Co$_{3}$MoRu$_{3}$Ti (space group Pm) by PBE -> calculated energy band gap 0.00 eV
ordered Sn$_{0.5}$Ge$_{0.5}$Te, atomically thin sheet by rev-vdW-DF2 -> calculated energy band gap 0.68 eV
antifluorite Li2Te (space group Fm-3m), -1.5% uniaxial strain along [001] by revPBE+D3 -> calculated energy band gap 2.68 eV
ordered Ga$_{0.5}$Al$_{0.5}$Sb (space group Cm), +2.25% shear, axes [100] and [010] by vdW-DF-cx -> calculated energy band gap 0.41 eV